Computed values

formula & symmetry & case & theory & remark & result \\
\hline
gas-phase reaction Ge(OiPr)4 + H2O → Ge(OH)(OiPr)3 + iPrOH & - & - & r²SCAN-D4//PBE0-D3(BJ) & not checked against measurements & enthalpy of reaction at 298 K 6.0 kJ mol⁻¹ \\
baddeleyite (zirconium(IV) oxide) & - & Zr-site B (B$_{Zr}$), RTA at 300 K, 1×10²⁰ cm⁻³ defects in the -1 charge state, B displaced on relaxation into an interstitial–vacancy-like pair, without phonon–carrier scattering & HSE06 (partly with r²SCAN force constants) + T-matrix and Boltzmann transport & the same calculation in r2SCAN missed its lab check on dopants that give free carriers; the defect's scattering is probably a little low; the host's anharmonic force constants fit less well than usual & cut-off frequency below which phonon modes account for 50% of the lattice heat conduction 2.6 THz; MFP below which phonons contribute 50% of the lattice thermal conductivity 26 nm \\
organosilicate glass (SiCOH) with one methyl group to each Si (modelled as Si22C22O33H66) & - & reaction Si-CH3 + HF → Si-F + CH4 of one molecule with one Si-CH3 bond, at one 1.85 Å bond picked for a low product, with the attacked Si bonded to 3 O and 1 C, and the leaving C to 3 H and 1 Si at angles of 110°, 110° and 113° to the bond & rev-vdW-DF2 on r²SCAN+rVV10 geometries & barely checked against measurements; the glass is a bond-switching model; probably about 0.2 eV too low, to judge by coupled cluster on molecules & E(TS) − E(free molecule) − E(empty glass) 1.58 eV; activation energy E$_{a}$ from the lowest-energy pre-reaction state at the bond 1.77 eV \\
perovskite BaTiO$_{3}$ supercell of 8 formula units with 1 Ti vacancy and 2 O vacancies & - & lowest-energy configuration found, relaxed at zero stress, space group Cm, pseudocubic axes a ≤ b ≤ c, single domain, clamped, 0 K & GGA-PBEsol & the same calculation in r2SCAN+rVV10 missed its lab check; the cell is polar, so this may be a frozen ferroelectric's response & lowest principal value of the static dielectric constant κ 38.8; middle principal value of the diagonalised static permittivity tensor 74.1; largest eigenvalue of the static dielectric tensor 102 \\
GaMe2(OiPr) adsorbed on hydroxylated α-Al2O3(0001), with 15.3 bridging OH per nm² & - & not dissociated, surface concentration 0.73E14 cm-2 & rev-vdW-DF2//r²SCAN+rVV10 & not checked against measurements; counts from the monomer, though the vapour can be largely dimers & energy of adsorption, negative when adsorption is favorable -1.57 eV \\
second transition state in the aqueous cleavage of the Ge-Si bond of GeH2(SiH3)-SiH3 (a cluster model of SiGe) by OH⁻ with N(CH3)4⁺ & - & 3 further explicit waters, etchant at 1 mol/L, its parts already together, direct path with no adduct; at this point: H transfer & B3LYP-D4/C-PCM & - & Ge–Si distance to the leaving group 4.157 Å; imaginary frequency magnitude 1215 cm⁻¹ \\
decomposition of adsorbed SiCl$_{3}$OC(CH$_{3}$)(CHC(CH$_{3}$)(O)) to adsorbed SiCl$_{2}$OC(CH$_{3}$)(CHC(CH$_{3}$)(O)) and adsorbed Cl on the Ru/Si-terminated (110) face of RuSi in the CsCl structure & - & - & optB88-vdW//rev-vdW-DF2 & the same calculation in rev-vdW-DF2 missed its lab check; a lower, chelated state may have been missed & forward activation barrier from the adsorbed reactant 0.79 eV \\
polar orthorhombic (Pca21) ZrO2 with Ti on 12.5% of the cation sites & - & stress-free, one quasi-random Zr28Ti4O64 cell, lowest unconstrained path found for polarization reversal in 32 formula units & LDA & not checked against measurements & ΔE$_{sw}$ (switching barrier) 24.8 meV per formula unit \\
SiMe3(NHSiMe3) adsorbed on Si(100)-(2×1), with one Cl on each dimer atom & - & not dissociated, surface concentration 0.85E14 cm-2 & RPBE-D3//r²SCAN+rVV10 & not checked against measurements & energy of adsorption, negative when adsorption is favorable -0.48 eV \\
a free-standing (10-10) film of 6 cation layers cut from wurtzite (P63mc) ZnO & - & at -2% biaxial strain, bare & PBEsol on r²SCAN+rVV10 geometries & not checked against measurements & surface energy γ (mean of both faces, relative to the equally strained crystal) 1.10 J/m2; energy relative to the bulk wurtzite (P63mc) phase without strain 196.8 meV per cation; energy of the equally strained crystal that it was cut from relative to the bulk wurtzite (P63mc) phase without strain 12.4 meV per cation; unsigned vacuum potential jump ΔV$_{vac}$ between opposite faces 0.02 eV \\
one added water molecule (whole or as two hydroxyls) in amorphous In-Ga oxide (In:Ga = 3:1) & - & at a site beside a void where it rests at charge 0 as two hydroxyls, with O bonded to Ga at 1.95 Å, In at 2.14 Å, In at 2.30 Å, and O bonded to Ga at 1.88 Å, In at 2.24 Å, Fermi level at the conduction band minimum, against water vapour & r²SCAN & a learned potential made the glass; not checked against measurements, and a related check on crystals missed; without dispersion; one site in one model; includes a lasting rearrangement of the glass & energy required to form the defect in charge state 0 -0.88 eV \\
amorphous SiO2 with 4.1 Si-CH3 per nm² & - & F atom (bonded to Si of the surface) of reacted atomic F (bonded to the surface, from which CH3 came loose), coverage 0.69 per nm² & r²SCAN on r²SCAN+rVV10 geometries & one small patch, and a learned potential made the glass; other products may be lower & Q$_{Bader}$ of F (ground state) -0.84 e; atoms-in-molecules (AIM) charge on F with the core vacancy present and its charge counted -0.01 e; screening electrons gained by the adsorbate with the core hole (Bader count, which overstates charge transfer) 0.17 \\
gas-phase silylation Ti(N(CH3)2)3Cp + SiH4 → Ti(N(CH3)2)3(SiH3) + CpH & - & - & PW6B95-D3(BJ)//ωB97X-D3(BJ) & not checked against measurements & ΔH$_{rxn}$ at 298 K 138.4 kJ mol⁻¹ \\
HfO2 & Pca21 & Ta on Hf's site & DD-RSH-CAM & this method missed its lab check on levels & zero-phonon line for hole capture in charge state 0 5.31 eV; Franck–Condon shift for hole capture at charge 0 0.98 eV; mean energy of the phonons coupled to hole capture by a centre of charge 0 79 meV; S (Huang–Rhys, lower bound) for h⁺ capture at q = 0 12.5; classical barrier height E$_{b}$ for nonradiative h⁺ capture at q = 0 4.78 eV; emission peak energy for radiative hole capture in charge state 0 4.33 eV \\
β-Si$_{3}$N$_{4}$ (0001) facet functionalized with NH$_{2}$ at 6.0/nm² and NH at 6.0/nm² & - & Mo atom (in F4H3MoN2; bonded to 4 F and N, and to N of the surface) of the adsorbed product of the step N-MoF5* + N2H4 → N-MoF4(NHNH2)* + HF (earlier: MoF6 binds at N-H and loses F as HF), adsorbed at an areal density of 0.67/nm² & HSE06 ΔSCF on r²SCAN+rVV10 geometries & not checked against measurements; the product may have lower forms; less sure, as electrons probably drifted into a level that the hole pulls down; functionals disagree widely; less sure for a transition metal in a compound & Mo 3d5/2 BE shift from Mo with 6 bonded F neighbors in MoF$_{6}$ vapor -8.86 eV \\
gas-phase dissociation Sc(SiMe3)Cl2 → ScCl2 + SiMe3 & - & - & B2GP-PLYP-D3(BJ)//ωB97X-D3(BJ) & not checked against measurements & BDE(0 K) 2.44 eV \\